formula; case; theory; remark; Morse-corrected vibrational frequency [1/cm]
(101) surface of α-cristobalite SiO2 with 4.9 Q³ silanols/nm²; band of the O-H stretch of hydrogen-bonded OH bonded to Hf and Si (one mode per cell) at the reacting site after the step O-HfCl3* + H2 → O-HfHCl2* + HCl (earlier: HfCl4 binds at O-H and loses Cl as HCl), lateral cell size 1.6 nm²; r2SCAN+rVV10; "such values missed their lab check in r2SCAN+rVV10; the product may have lower forms; rough for a hydrogen-bonded group"; 3344